r²SCAN, for the best-conducting or the mean polarisation gives TlPbO3 (R3c) a lowest plasmon energy for the most conductive or the average polarisation of 1.03 eV. Boltzmann equation in r²SCAN predicts that PtO$_2$ (C2/m) (temperature: 300, grain: 20) has an orientation-averaged phonon thermal conductivity at 300 K from r²SCAN Boltzmann transport calculations of 107.70 W/mK, a mean ratio of phonon line width to phonon frequency at 300 K (DFT-BTE, r2SCAN) of 0.2 %, a ratio of coherence conductivity κ$_c$ to total lattice thermal conductivity κ$_L$ at 300 K (BTE with the r2SCAN functional) of 0.0 % and a r2SCAN lattice thermal conductivity at 300 K for a grain size of 20 nm of 12.0 W/mK.